r²SCAN predicts that Hf2ZrNiIr2Al3 in Amm2, No. 38 has a L* (CIELAB colour) of 78, a colour parameter a* of -3, a b* of -1 and a CIE 1976 a,b chroma of 4.

r²SCAN predicts that V3Mo8 in C2/m, No. 12 has a volume of 14.9 A^3/atom.